Crystal	Case	Theory	Remark	Result
amorphous SiO2 with 4.1 OH per nm²	bis(cyclopentadienyl)nickel adsorbed on a full inhibitor layer of (dimethylamino)trimethylsilane (bound by SiMe3(NMe2) + H* → SiC3H9* + C2H7N; 2.8 per nm²), 1.45 nm² cell	transition-state theory on HSE06-D3(BJ)//r²SCAN+rVV10	not checked against measurements; one patch of a glass that a learned potential made; the slab has a lower form; with estimated vibrations	molecular desorption activation energy from the local Arrhenius slope at 250 °C 0.47 eV; common logarithm of k_des in s⁻¹ for the molecularly adsorbed species leaving intact at 150 °C 10.6; common logarithm of k_des in s⁻¹ for the molecularly adsorbed species leaving intact at 250 °C 11.7; common logarithm of k_des in s⁻¹ for the molecularly adsorbed species leaving intact at 350 °C 12.4
bare TiN(100)	reaction Hf(OtBu)4 → C16H35HfO4* + H* (by C-H scission, with the H going to the surface's N; Hf(OtBu)4 = tetrakis(tert-butoxo)hafnium), 1.78 nm² cell	r²SCAN+rVV10	-	Bader net atomic charge of the reacting Ti at the saddle point 1.88 e; Bader net atomic charge of the reacting N at the saddle point -1.72 e; Bader net atomic charge of the reacting C at the saddle point -0.37 e; Bader net atomic charge of the reacting H at the saddle point 0.37 e
clean (110) facet of W	reaction MoO2(acac)2 → C10H13MoO6* + H* (by C-H scission; MoO2(acac)2 = bis(acetylacetonato)dioxomolybdenum) at a full inhibitor layer of butanethiol (bound by BuSH → C4H9S* + ½ H2; 6.1 per nm²), cell footprint 1.48 nm², gas pressure set to 10 Pa	transition-state theory on r²SCAN+rVV10	not checked against measurements; from a constrained structure, not a true saddle; the final products' energy is unknown; with estimated vibrations	log10 of the net rate per site in s⁻¹ at 150 °C, for this reaction in the absence of competing ones -71.4; log10 of the net rate per site in s⁻¹ at 250 °C, for this reaction in the absence of competing ones -58.9; log10 of the net rate per site in s⁻¹ at 350 °C, for this reaction in the absence of competing ones -50.4
amorphous WO3 with 4.1 OH per nm² (a model of tungsten's native oxide), carrying the product of O-H* + RuCpEt(CO)2 → O-Ru(C5H5)(CO)2* + C2H6	reaction Ru(C5H5)(CO)2* + H2 → RuH(CO)2* + CpH, 1.46 nm² cell, gas at 10 Pa	transition-state theory on optB88-vdW//r²SCAN+rVV10	not checked against measurements; a lower path may exist; one patch of a glass that a learned potential made; the precursor's own reaction is doubtful	log10 of the first-order rate constant for reaction of the adsorbed species, in s⁻¹, at 250 °C -3.8
clean (0001) facet of Co	reaction Ru(PhEt)(Et-chd) → Ru(PhEt)* + Et-chd* (Ru(PhEt)(Et-chd) = (1-ethyl-1,4-cyclohexadiene)(ethylbenzene)ruthenium), A = 1.47 nm² per cell	optB88-vdW//r²SCAN+rVV10	r2SCAN+rVV10 missed its lab check on barriers; from a constrained structure, not a true saddle	E_TS relative to the separated reactants -1.00 eV
OH-covered wurtzite CoO(0001) (5.7 bridging OH/nm²) as a model for the native oxide on Co	reaction Mo(NtBu)2(NMe2)2 → Mo(NtBu)2(NMe2)* + NMe2* (Mo(NtBu)2(NMe2)2 = bis(tert-butylimido)bis(dimethylamido)molybdenum), cell footprint 1.40 nm², gas pressure set to 10 Pa	transition-state theory on r²SCAN+rVV10	this method missed its lab check on sticking probabilities; a lower path may exist; with estimated vibrations	lg(A/s⁻¹) for the forward reaction of the adsorbed reactant, T = 250 °C 12.9; log10 of the first-order rate constant for reaction of the adsorbed species, in s⁻¹, at 250 °C 2.6
Si(100)-(2×1), with one H on each dimer atom, carrying the product of MoOCl4 → MoOCl3* + Cl* (opening one of the surface's Si-Si bonds)	reaction MoCl3(μ-O)* + H2 → MoHCl2(μ-O)* + HCl, A = 1.18 nm² per cell	rev-vdW-DF2//r²SCAN+rVV10	not checked against measurements; a lower path may exist; the precursor's own reaction is doubtful	barrier height measured from the adsorbed state 0.99 eV; E_TS relative to the separated reactants 0.94 eV; highest barrier measured from an on-path minimum 1.24 eV
disordered RuO2 layer on Ru(0001), with 3.8 OH per nm² (a model of ruthenium's native oxide), carrying the product of O-H* + MoO2Br2 → O-MoO2Br* + HBr	reaction MoO2Br* + H2 → MoHOBr(OH)*, A = 1.57 nm² per cell	r²SCAN+rVV10	one patch of a glass that a learned potential made	Bader net atomic charge of the reacting Mo at the saddle point 2.49 e; Bader net atomic charge of the reacting O at the saddle point -1.03 e
clean (0001) facet of Ru	reaction Ru(tmm)(CO)3 → Ru(tmm)(CO)2* + CO* (Ru(tmm)(CO)3 = tricarbonyl(trimethylenemethane)ruthenium) at a full inhibitor layer of 1-octanethiol (bound by OctSH → C8H17S* + ½ H2; 5.7 per nm²), cell footprint 1.57 nm², gas pressure set to 10 Pa	transition-state theory on rev-vdW-DF2//r²SCAN+rVV10	not checked against measurements; a higher saddle may lie on the way; an unconfirmed saddle; the inhibitors move aside, over an unknown barrier; the product can fall back, so it assumes a further step that takes 1 s; with estimated vibrations	log10 of the net rate per site in s⁻¹ at 150 °C, for this reaction in the absence of competing ones -38.7; log10 of the net rate per site in s⁻¹ at 250 °C, for this reaction in the absence of competing ones -34.0; log10 of the net rate per site in s⁻¹ at 350 °C, for this reaction in the absence of competing ones -30.9
amorphous Al2O3 with 7.2 F per nm²	tetrakis(tert-butoxo)hafnium adsorbed, 2.22 nm² cell	optB88-vdW//r²SCAN+rVV10	not checked against measurements; includes a rearrangement of the surface; one patch of a glass that a learned potential made; the slab has a lower form	molecular E_ads, negative for exothermic adsorption -2.84 eV
amorphous Si3N4 with 4.3 NH2 and 4.3 NH per nm², carrying the product of N-H* + Ru(dmpd)2 → N-Ru(dmpd)* + Hdmpd	reaction Ru(dmpd)* + H2 → RuH* + Hdmpd, A = 1.16 nm² per cell	HSE06-D3(BJ)//r²SCAN+rVV10	not checked against measurements; a spin crossing wasn't calculated; its edge-sharing tetrahedra may be unusually reactive; one patch of a glass that a learned potential made; the precursor's own reaction is doubtful; the saddle covers only part of the step; the slab has a lower form	barrier height measured from the adsorbed state 0.84 eV; E_TS relative to the separated reactants 0.63 eV
Cu(100) with 0.5 ML Cl in fourfold hollows, c(2×2)	reaction Cl* + MoO2Cl2 → MoO2Cl3* (bound by one of its O in the place of that Cl), A = 1.01 nm² per cell	optB88-vdW//r²SCAN+rVV10	not checked against measurements; the product is barely a minimum	reaction energy with the products still adsorbed, referenced to the separated reactants 0.32 eV
OH/H2O-terminated GaN(0001), with OH on 3/4 and H2O on 1/4 of the topmost Ga atoms	reaction O-H* + MoCl5 → O-MoCl4* + HCl, A = 1.05 nm² per cell	ωB97M-V//r²SCAN+rVV10	r2SCAN+rVV10 missed its lab check on barriers; a higher saddle may lie on the way; other bonds change too; the polar slab has an unscreened field; the slab has a lower form	E_TS relative to the separated reactants -0.66 eV
hydroxylated monoclinic ZrO2(-111), with 4.5 bridging OH per nm², carrying the product of O-H* + Ru(cymene)(chd) → O-Ru(cymene)(chd·H)*	reaction Ru(cymene)(chd·H)* + H2 → RuH(cymene)* + chd·H2, cell footprint 1.33 nm², gas pressure set to 10 Pa	transition-state theory on optB88-vdW//r²SCAN+rVV10	not checked against measurements; a lower path may exist	log10 of the net rate per site in s⁻¹ at 150 °C, for this reaction in the absence of competing ones -10.9; log10 of the net rate per site in s⁻¹ at 250 °C, for this reaction in the absence of competing ones -7.3; log10 of the net rate per site in s⁻¹ at 350 °C, for this reaction in the absence of competing ones -4.9; log10 of the net rate per site in s⁻¹ at 450 °C, for this reaction in the absence of competing ones -3.2
bare TaN(100), cubic phase, distorted	MoCl5 adsorbed on a full inhibitor layer of 3-hexyne (bound by hexyne → C6H9* + ½ H2; 3.2 per nm²), less one molecule per cell,, A = 1.54 nm² per cell	optB88-vdW//r²SCAN+rVV10	not checked against measurements; its electronic state is in doubt; the ideal slab's distortion is peculiar to this cell	molecular E_ads, negative for exothermic adsorption -5.97 eV
amorphous Ta2O5 with 4.7 OH per nm² after the reaction O-H* + Ru(EtCp)(NC4H4) → O-Ru(EtCp)* + pyrrole	reaction Ru(EtCp)* + H2 → RuH* + EtCpH, A = 1.27 nm² per cell	rev-vdW-DF2//r²SCAN+rVV10	not checked against measurements; a lower path may exist; one patch of a glass that a learned potential made; the slab has a lower form	barrier height measured from the adsorbed state 1.16 eV; E_TS relative to the separated reactants 0.85 eV